formula, space group, case, theory, result
MoTiSnS₅Se, "Cm, monoclinic", -, LDA, density of states within about 0.4 eV of the Fermi level 0.472 states/eV per atom
B1 TiC, -, -, LDA, density of states within about 0.4 eV of the Fermi level 0.168 states/eV per atom
AlB2-type MnB2, P6/mmm, +2.25% shear strain between [0001] and [11-20], r²SCAN, density of states within about 0.4 eV of the Fermi level 0.144 states/eV per atom; highest zone-centre vibration of the computed cell 904.9 cm⁻¹; energy relative to the unstrained cell 1.582 meV/atom; shear stress 2.841 GPa
CrRh2Sn, I4/mmm, -, GGA-PBEsol, density of states within about 0.4 eV of the Fermi level 0.562 states/eV per atom; largest spin moment on one atom 2.702 μB